When BaAl₂ZrO₆ [P2₁/c, no. 14] (at 5 GPa) is calculated with HSE06 hybrid DFT, the calculated smallest direct gap is 5.732 eV.
When ZrV₃O₆ [R3̄, no. 148] is calculated with HSE06 hybrid DFT (remark: doubtful: the run may have ended in a false, metastable or unconverged electronic or spin state), the calculated smallest direct gap is 2.361 eV.
We ran GW (G0W0@r2SCAN) on CaGe₄O₉ [C2, no. 5] ((010) plane strained biaxially by +0.5%) and found that its calculated smallest direct gap is 5.749 eV.
We ran HSE06 hybrid DFT on Cd₃Zn₂Te₄Se [Cm, no. 8] and found that its calculated smallest direct gap is 1.514 eV and its hole mass (harmonic mean over directions) is 0.245 m_e.